Q: What does r2SCAN+rVV10 give for a neutral vacancy on the sulfur sublattice (V_S) in In4P4SZn (space group R3m, rhombohedral) (S-rich)?
A: The formation energy E_f is 2.98 eV.

Task: estimate the r2SCAN result for a neutral vacancy on the oxygen sublattice (V_O) in BaO9Sn3Sr2 (space group C2, monoclinic) (O-rich).
Answer: formation energy E_f 4.49 eV

Task: estimate the r2SCAN result for a neutral vacancy on the calcium sublattice (V_Ca) in CaCu3Pd2 (space group P6/mmm, hexagonal) (Ca-rich).
Answer: formation energy E_f 3.73 eV

Q: What does r2SCAN+U give for a neutral vacancy on the manganese sublattice (V_Mn) in hexagonal CsF3Mn (Mn-rich)?
A: The formation energy E_f is 4.48 eV.

Q: What does r2SCAN give for a neutral vacancy on the sulfur sublattice (V_S) in GeS3Si (space group P21/c, monoclinic) (S-rich)?
A: The formation energy E_f is 2.10 eV.

Q: What does r2SCAN give for a neutral vacancy on the nitrogen sublattice (V_N) in N8Y3Zr5 (space group R-3m, rhombohedral) (N-rich)?
A: The formation energy E_f is 4.00 eV.

Task: estimate the r2SCAN+rVV10 result for a neutral vacancy on the lead sublattice (V_Pb) in Pb6Se5 (space group C2/m, monoclinic) (Pb-rich).
Answer: formation energy E_f 0.22 eV

Task: estimate the r2SCAN+rVV10 result for a neutral vacancy on the magnesium sublattice (V_Mg) in Mg5STe4 (space group I-4, tetragonal) (Mg-rich).
Answer: formation energy E_f 4.40 eV

Task: estimate the r2SCAN+rVV10 result for a neutral vacancy on the silver sublattice (V_Ag) in AgBiGeTe3 (space group Imm2, orthorhombic) (Ag-rich).
Answer: formation energy E_f 0.12 eV

Q: What does r2SCAN give for a neutral O vacancy in K3NaW2O8 (space group C2/c) (O-rich)?
A: The formation energy E_f is 5.11 eV.

Q: What does r2SCAN give for a neutral vacancy on the carbon sublattice (v_C) in CGeV3 (space group Cmcm, orthorhombic) (C-rich)?
A: The formation energy E_f is 1.85 eV.

Q: What does r2SCAN+rVV10 give for a neutral vacancy on the selenium sublattice (V_Se) in GaGeSe (space group R-3m, rhombohedral) (Se-rich)?
A: The formation energy E_f is 3.46 eV.

Task: estimate the r2SCAN result for a neutral vacancy on the nitrogen sublattice (V_N) in CaN2Zn2 (space group P-3m1, trigonal) (N-rich).
Answer: formation energy E_f 2.25 eV

Q: What does r2SCAN give for a neutral Cd vacancy in Cd5OS4 (space group I-4m2) (Cd-rich)?
A: The formation energy E_f is 3.81 eV.

Q: What does r2SCAN give for a neutral Te vacancy in defect chalcopyrite ZnGa2Te4 (space group I-4) (Te-rich)?
A: The formation energy E_f is 2.36 eV.

Q: What does r2SCAN+rVV10 give for a neutral vacancy on the zinc sublattice (V_Zn) in O2SrZn (space group Pnma, orthorhombic) (Zn-rich)?
A: The formation energy E_f is 5.26 eV.